Computed values

With HSE06, we obtain for tetragonal ZnCaSbF (P4/nmm) a calculated lowest direct bandgap of 0.96 eV, a calculated Eg^SOC of 0.73 eV and a calculated lowest direct energy gap with spin–orbit effects of 0.73 eV.
With HSE06, we obtain for triclinic VAg2TlCl6 (P1) a calculated lowest direct bandgap of 2.34 eV and a calculated Eg^SOC of 2.17 eV.
With r²SCAN+rVV10, we obtain for orthorhombic MoTlRbS4 (Cmcm) a calculated lowest direct bandgap of 1.01 eV and a calculated Eg^SOC of 0.86 eV.
Calculations on monoclinic InAgI2 (C2/m) with HSE06 yield a calculated lowest direct bandgap of 2.30 eV, a calculated Eg^SOC of 2.22 eV and a calculated lowest direct energy gap with spin–orbit effects of 2.22 eV.
With HSE06, we obtain for C3H5N7O5 (P21) a calculated lowest direct bandgap of 4.67 eV and a calculated Eg^SOC of 4.64 eV.
With HSE06, we obtain for monoclinic AmK3O4 (P2/c) a calculated lowest direct bandgap of 2.29 eV.
With HSE06, we obtain for tetragonal PaTh4O10 (I4/m) a calculated lowest direct bandgap of 2.26 eV.
With r²SCAN+U, we obtain for trigonal SnCrSbO6 (P-31c) a calculated lowest direct bandgap of 1.97 eV and a calculated Eg^SOC of 1.71 eV.
With HSE06, we obtain for trigonal WPaPbO6 (P-31c) a calculated lowest direct bandgap of 1.09 eV.
Calculations on orthorhombic GeSe2 (Fdd2) with GW (G0W0 from r²SCAN) yield a calculated lowest direct bandgap of 2.96 eV, a quasiparticle weight at the valence band maximum of 0.75, a quasiparticle weight at the conduction band minimum of 0.78, a calculated Eg^SOC of 2.89 eV and a calculated lowest direct energy gap with spin–orbit effects of 2.91 eV. Experiment gives GeSe2 (P21/c) a band gap of 2.5 eV (crystalline). Experiment gives GeSe2 (amorphous, glass) an optical gap of 2.24 eV (approximate).
With HSE06, we obtain for Rb2Sn2SbAs (P3m1) a calculated lowest direct bandgap of 0.58 eV, a calculated Eg^SOC of 0.40 eV and a calculated lowest direct energy gap with spin–orbit effects of 0.46 eV.
Calculations on monoclinic Fe2Cs6O5 (Cm) with HSE06 yield a calculated lowest direct bandgap of 3.01 eV.
Calculations on monoclinic Pb2GaSe2O6BrF2 (P2_1) with r2SCAN yield a calculated lowest direct bandgap of 4.13 eV and a calculated Eg^SOC of 3.43 eV.
Calculations on monoclinic SrBa2Sb2 (P2_1/c) with HSE06 yield a calculated lowest direct bandgap of 1.85 eV, a calculated Eg^SOC of 1.72 eV and a calculated lowest direct energy gap with spin–orbit effects of 1.80 eV.
With HSE06, we obtain for NaSn2(AsO4)3 (R-3c) a calculated lowest direct bandgap of 4.11 eV, a calculated Eg^SOC of 4.11 eV and a calculated lowest direct energy gap with spin–orbit effects of 4.11 eV.
Calculations on tetragonal OsRhMgO6 (P4_2nm) with HSE06 yield a calculated lowest direct bandgap of 0.79 eV.
Calculations on trigonal TlTa3O12Se2 (P-3m1) with HSE06 yield a calculated lowest direct bandgap of 4.19 eV, a calculated Eg^SOC of 4.11 eV and a calculated lowest direct energy gap with spin–orbit effects of 4.11 eV.
Calculations on orthorhombic PuCdKTe3 (Cmcm) with r²SCAN+rVV10 yield a calculated lowest direct bandgap of 0.75 eV and a calculated Eg^SOC of 0.39 eV.
With HSE06, we obtain for orthorhombic Mn2Zn3O7 (Cmc2_1) a calculated lowest direct bandgap of 2.08 eV.
With HSE06, we obtain for MgCrPaO6 (C2) a calculated lowest direct bandgap of 2.30 eV and a calculated Eg^SOC of 2.03 eV.
Calculations on triclinic Np3MgTl2O12 (P-1) with r²SCAN+U yield a calculated lowest direct bandgap of 1.38 eV and a calculated Eg^SOC of 0.96 eV.
With HSE06, we obtain for tetragonal PuNaRb2OF5 (I4mm) a calculated lowest direct bandgap of 3.67 eV.
With r²SCAN+rVV10, we obtain for orthorhombic ordered BaSe0.25S0.75 (Cmmm) a calculated lowest direct bandgap of 2.42 eV.
With HSE06, we obtain for monoclinic PuLaSr2O6 (P2_1/c) a calculated lowest direct bandgap of 3.19 eV.